Q: What does r2SCAN+U give for MgAl2VO6 (#1)?
A: The elastic stiffness constant C11 is 423 GPa, the elastic stiffness constant C12 is 165 GPa, the elastic stiffness constant C13 is 118 GPa, the elastic stiffness constant C22 is 373 GPa, the elastic stiffness constant C23 is 109 GPa and the elastic stiffness constant C33 is 381 GPa.

Q: What does r2SCAN+rVV10 give for C26H20O4 (#2)?
A: The elastic stiffness constant C45 is -1.3 GPa, the elastic stiffness constant C46 is -1.1 GPa and the elastic stiffness constant C56 is 1.4 GPa.

Q: What does r2SCAN give for Cu2ZrTeS2 (#12)?
A: The elastic stiffness constant C11 is 105 GPa, the elastic stiffness constant C12 is 32.4 GPa, the elastic stiffness constant C13 is 26.1 GPa, the elastic stiffness constant C22 is 99.4 GPa, the elastic stiffness constant C23 is 17.6 GPa and the elastic stiffness constant C33 is 55.7 GPa.

Q: What does r2SCAN+rVV10 give for Ba2BiAs (Cmcm)?
A: The elastic stiffness constant C11 is 62.1 GPa, the elastic stiffness constant C12 is 19.1 GPa, the elastic stiffness constant C13 is 21.2 GPa, the elastic stiffness constant C22 is 49.0 GPa, the elastic stiffness constant C23 is 17.9 GPa and the elastic stiffness constant C33 is 65.5 GPa.

Q: What does r2SCAN give for Zn2Te3O8 (#15)?
A: The elastic stiffness constant C46 is 6.1 GPa.

Q: What does r2SCAN give for B35 FeGe?
A: The elastic stiffness constant C11 is 222 GPa, the elastic stiffness constant C12 is 73.4 GPa, the elastic stiffness constant C13 is 51.7 GPa, the elastic stiffness constant C33 is 251 GPa and the elastic stiffness constant C44 is 46.3 GPa.

Task: estimate the r2SCAN result for CuBSe2 (#33).
Answer: elastic stiffness constant C44 50.8 GPa, elastic stiffness constant C55 46.8 GPa and elastic stiffness constant C66 54.5 GPa

Task: estimate the r2SCAN result for Ta3Nb2Ir (#65).
Answer: elastic stiffness constant C44 98.1 GPa, elastic stiffness constant C55 93.2 GPa and elastic stiffness constant C66 84.6 GPa